Q: What does r2SCAN with spin–orbit coupling give for conduction electrons in ordered Cd0.2Zn0.8Se in #160?
A: The thermoelectric power at 300 K and a carrier density of 1e+18 cm⁻³ is -226 μV K⁻¹, the thermoelectric power at 300 K and a carrier density of 1e+19 cm⁻³ is -78 μV K⁻¹ and the thermoelectric power at 300 K and a carrier density of 1e+20 cm⁻³ is -22 μV K⁻¹.

Task: estimate the r2SCAN with spin–orbit coupling result for conduction electrons in MgZr4O9 in #12.
Answer: thermoelectric power at 300 K and a carrier density of 1e+18 cm⁻³ -581 μV K⁻¹, thermoelectric power at 300 K and a carrier density of 1e+19 cm⁻³ -383 μV K⁻¹, thermoelectric power at 300 K and a carrier density of 1e+20 cm⁻³ -190 μV K⁻¹ and thermoelectric power at 300 K and a carrier density of 1e+21 cm⁻³ -44 μV K⁻¹

Q: What does HSE06 with spin–orbit coupling give for hole carriers in Nb2Ru3Ge2 in #160?
A: The thermoelectric power at 300 K and a carrier density of 1e+18 cm⁻³ is 541 μV K⁻¹, the thermoelectric power at 300 K and a carrier density of 1e+19 cm⁻³ is 345 μV K⁻¹, the thermoelectric power at 300 K and a carrier density of 1e+20 cm⁻³ is 168 μV K⁻¹ and the thermoelectric power at 300 K and a carrier density of 1e+21 cm⁻³ is 48 μV K⁻¹.

Q: What does r2SCAN with spin–orbit coupling give for hole carriers in LiBeBO3 in #2 (remark: The holes are so heavy that they may hop rather than move in bands, which the calculation assumes)?
A: The thermoelectric power at 300 K and a carrier density of 1e+18 cm⁻³ is 787 μV K⁻¹, the thermoelectric power at 300 K and a carrier density of 1e+19 cm⁻³ is 588 μV K⁻¹, the thermoelectric power at 300 K and a carrier density of 1e+20 cm⁻³ is 390 μV K⁻¹ and the thermoelectric power at 300 K and a carrier density of 1e+21 cm⁻³ is 196 μV K⁻¹.

Task: estimate the HSE06 with spin–orbit coupling result for conduction electrons in BaSr3Bi2O in #107.
Answer: thermoelectric power at 300 K and a carrier density of 1e+18 cm⁻³ -316 μV K⁻¹, thermoelectric power at 300 K and a carrier density of 1e+19 cm⁻³ -140 μV K⁻¹ and thermoelectric power at 300 K and a carrier density of 1e+20 cm⁻³ -43 μV K⁻¹

Task: estimate the r2SCAN with spin–orbit coupling result for hole carriers in Ca3GaN3 in #176 (remark: The undoped crystal's own electrons and holes change the coefficient by 10 μV/K or more up to 10¹⁸ per cm³ at 900 K, and the second set's often at heavier doping and lower temperature too. Those values hang on the gap, and on giving electrons and holes the same relaxation time. r2SCAN usually makes a gap too narrow. HSE06 gives these bands a gap of 1.86 eV).
Answer: thermoelectric power at 300 K and a carrier density of 1e+18 cm⁻³ 675 μV K⁻¹, thermoelectric power at 300 K and a carrier density of 1e+19 cm⁻³ 476 μV K⁻¹, thermoelectric power at 300 K and a carrier density of 1e+20 cm⁻³ 278 μV K⁻¹ and thermoelectric power at 300 K and a carrier density of 1e+21 cm⁻³ 93 μV K⁻¹

Q: What does HSE06 with spin–orbit coupling give for conduction electrons in CaSi7N10 in #7?
A: The thermoelectric power at 300 K and a carrier density of 1e+18 cm⁻³ is -415 μV K⁻¹, the thermoelectric power at 300 K and a carrier density of 1e+19 cm⁻³ is -224 μV K⁻¹, the thermoelectric power at 300 K and a carrier density of 1e+20 cm⁻³ is -77 μV K⁻¹ and the thermoelectric power at 300 K and a carrier density of 1e+21 cm⁻³ is -13 μV K⁻¹.

Q: What does HSE06 with spin–orbit coupling give for hole carriers in ordered Ge0.1875Si0.8125 in #1?
A: The thermoelectric power at 300 K and a carrier density of 1e+18 cm⁻³ is 480 μV K⁻¹, the thermoelectric power at 300 K and a carrier density of 1e+19 cm⁻³ is 288 μV K⁻¹, the thermoelectric power at 300 K and a carrier density of 1e+20 cm⁻³ is 121 μV K⁻¹ and the thermoelectric power at 300 K and a carrier density of 1e+21 cm⁻³ is 30 μV K⁻¹.

Q: What does HSE06 with spin–orbit coupling give for hole carriers in K2P2S6 in #71?
A: The thermoelectric power at 300 K and a carrier density of 1e+18 cm⁻³ is 620 μV K⁻¹, the thermoelectric power at 300 K and a carrier density of 1e+19 cm⁻³ is 422 μV K⁻¹, the thermoelectric power at 300 K and a carrier density of 1e+20 cm⁻³ is 225 μV K⁻¹ and the thermoelectric power at 300 K and a carrier density of 1e+21 cm⁻³ is 51 μV K⁻¹.

Task: estimate the r2SCAN with spin–orbit coupling result for conduction electrons in vacancy-ordered double perovskite rubidium hexabromostannate.
Answer: thermoelectric power at 300 K and a carrier density of 1e+18 cm⁻³ -356 μV K⁻¹, thermoelectric power at 300 K and a carrier density of 1e+19 cm⁻³ -171 μV K⁻¹ and thermoelectric power at 300 K and a carrier density of 1e+20 cm⁻³ -50 μV K⁻¹

Q: What does r2SCAN with spin–orbit coupling give for holes in MgSc2HfN4 in P2/m (remark: The undoped crystal's own electrons and holes change the coefficient by 10 μV/K or more up to 10¹⁸ per cm³ at 300 K, up to 10²⁰ at 600 K and up to 10²⁰ at 900 K, and the second set's often at heavier doping and lower temperature too. Those values, of which some even have their sign reversed, hang on the gap, and on giving electrons and holes the same relaxation time. r2SCAN usually makes a gap too narrow. HSE06 gives these bands a gap of 0.72 eV)?
A: The thermoelectric power at 300 K and a carrier density of 1e+18 cm⁻³ is 125 μV K⁻¹, the thermoelectric power at 300 K and a carrier density of 1e+19 cm⁻³ is 284 μV K⁻¹, the thermoelectric power at 300 K and a carrier density of 1e+20 cm⁻³ is 141 μV K⁻¹ and the thermoelectric power at 300 K and a carrier density of 1e+21 cm⁻³ is 47 μV K⁻¹.

Task: estimate the r2SCAN with spin–orbit coupling result for electrons in Cu2InAlS4 in I-42m (remark: The undoped crystal's own electrons and holes change the coefficient by 10 μV/K or more up to 10¹⁸ per cm³ at 900 K, and the second set's often at heavier doping and lower temperature too. Those values hang on the gap, and on giving electrons and holes the same relaxation time. r2SCAN usually makes a gap too narrow. HSE06 gives these bands a gap of 1.75 eV).
Answer: thermoelectric power at 300 K and a carrier density of 1e+18 cm⁻³ -293 μV K⁻¹, thermoelectric power at 300 K and a carrier density of 1e+19 cm⁻³ -122 μV K⁻¹ and thermoelectric power at 300 K and a carrier density of 1e+20 cm⁻³ -35 μV K⁻¹